{"formula": "Bi1 Pd6 Pt2", "sg": "No. 12", "xc": "r²SCAN", "unscreened plasma energy of free electrons [eV]": 4.05, "least unscreened plasma energy over polarisations [eV]": 3.39, "plasmonic quality −ε1/ε2 at 633 nm": 0.52, "sunlight absorbed by an opaque piece [%]": 31, "daylight through a 10 nm film [%]": 21, "width of hyperbolic range [eV]": 0.00}
{"formula": "Ag1 Au1 Sn2 Te4", "sg": "No. 10", "xc": "r²SCAN+rVV10", "reflectance (450 nm) [%]": 65, "reflectance (550 nm) [%]": 56, "reflectance (633 nm) [%]": 52, "reflectance (650 nm) [%]": 52}
{"formula": "Cs1 Cu1 F5", "sg": "No. 71", "xc": "r²SCAN", "net moment [μB per atom]": 0.0}
{"formula": "Fr2 In2 O16 Te6", "sg": "No. 2", "xc": "r²SCAN", "energy of formation [eV per atom]": -1.4}
{"formula": "N2 O1 S3", "sg": "No. 9", "xc": "r²SCAN+rVV10", "mean electron mass [electron masses]": 12.00}
{"formula": "LiTl3Zr2Se6", "sg": "C2/m", "xc": "r²SCAN+rVV10", "field gradient Vzz (Li) [×10²¹ V/m²]": -0.017, "field gradient's asymmetry (Li)": 0.37, "quadrupole coupling size (Li) [MHz]": 0.016, "highest NQR line (Li) [MHz]": 0.008, "field gradient Vzz (Zr) [×10²¹ V/m²]": -1.01, "field gradient's asymmetry (Zr)": 0.23}
{"formula": "Ce3 N8 Pu1 Sr4", "sg": "No. 166", "xc": "r²SCAN", "site moments (Ce) [μB]": 0.05, "site moments (Pu) [μB]": 3.66}
{"formula": "Ca4PdAu3", "sg": "Pmm2", "xc": "r²SCAN", "mean Bader charge (Ca) [e]": 1.39, "mean Bader charge (Pd) [e]": -1.39, "mean Bader charge (Au) [e]": -1.39}
{"formula": "Ag2PbCuBr6", "sg": "P1", "xc": "HSE06", "sizes of the largest moments within atomic spheres (Cu) [μB]": 0.56}
{"formula": "C8H12BGaIN4S2", "sg": "C2/m", "xc": "HSE06", "calculated band gap [eV]": 3.4}
{"formula": "Y2CuAgSn2", "sg": "Pm", "xc": "r²SCAN", "nearest neighbours (Cu–Sn) [Å]": 2.76, "nearest neighbours (Y–Cu) [Å]": 2.80, "nearest neighbours (Ag–Sn) [Å]": 2.85}
{"formula": "SnOF2", "sg": "Pca21", "xc": "r²SCAN+rVV10", "remark": "elastically unstable", "density [g/cm³]": 5.73, "experiment": "SnOF2 (cubic): density 4.77 g/cm³"}
{"formula": "Ge3 Se2 Te1 Y6", "sg": "No. 12", "xc": "r²SCAN+rVV10", "permittivity at 633 nm (ε1)": 5.3, "permittivity at 633 nm (ε2)": 11}
{"formula": "SrTaF7", "sg": "P21/m", "xc": "r²SCAN", "quadrupole coupling size (Ta) [MHz]": 643, "highest NQR line (Ta) [MHz]": 137}
{"formula": "Ba7 In3 N2", "sg": "No. 65", "xc": "r²SCAN", "states at the Fermi level [per eV per atom]": 0.42}
{"formula": "Na3Ag3CuCl8", "sg": "C2/m", "xc": "r²SCAN", "net moment [μB per atom]": 0.0}